First-principles data

r2SCAN meta-GGA predicts that MgPb5 in P-62m has an atomic volume of 30 Å^3/atom. DFT-LDA predicts that tetragonal Pd₂PtSc in P4/mmm has an atomic volume of 15 Å^3/atom. HSE06 hybrid DFT predicts that tetragonal Ru₂TiY in P4/mmm has a calculated band gap Eg of 0.0 eV. r2SCAN meta-GGA predicts that Pt2Ge in P-62m (on the lattice of Ni2Ge) has a calculated band gap Eg of 0.0 eV. r2SCAN meta-GGA gives AlN in R3m (at 7.5 GPa) a unit-cell edge length a of 3.060 Å, a c of 37.22 Å, a density of 3.381 g/cm^3, an average nearest-neighbor distance ⟨dNN⟩ of 1.868 Å, a minimum distance from N to its nearest neighbors of 1.866 Å and a longest center-to-vertex distance in the N coordination polyhedron of 1.877 Å. As measured, AlN (P63mc) at ambient pressure has a density of 3.23 g/cm³ (298 K). DFT (PBEsol) predicts that Sr2CoAuN in P4/mmm has a stiffness matrix element C33 of 286.6 GPa, a stiffness matrix element C44 of 28.52 GPa, a Poisson's ratio (Hill) of 0.277, an isotropic aggregate VP of 4.217 km s⁻¹, a polycrystalline shear wave velocity of 2.344 km s⁻¹ and a θD from the mean sound velocity of 286.5 K. r2SCAN meta-GGA predicts that LiAg3 in Pm-3m (on the lattice of PtAg3) has an average nearest-neighbor distance ⟨dNN⟩ of 2.865 Å and an average nearest-neighbor distance at the 12-coordinate Li site of 2.865 Å. r2SCAN+SOC gives trigonal Na₂K₃RbSb₂ in P3m1 an atomic volume of 39 Å^3/atom. r2SCAN+D3(BJ) predicts that Mo3S3Se2Te in P3m1 (+1.6% uniaxial strain along [1-100]) has an elastic strain energy of 2.699 meV/atom and a stress along the uniaxial loading direction (positive for tension) of 2.696 GPa. HSE06 hybrid DFT gives Na2SnGeCl6 in R3 (-0.5% uniaxial strain along [1-100]) a calculated lowest direct bandgap of 4.731 eV. r2SCAN meta-GGA predicts that cubic InPd₄Lu in F4̄3m (keeping the LuCu₄In lattice) has a softest optical mode frequency at q = 0 (negative if unstable) of -79.13 cm^-1. DFT (PBEsol) gives NaInCl4 in I-4 a softest optical mode frequency at q = 0 (negative if unstable) of 14.70 cm^-1.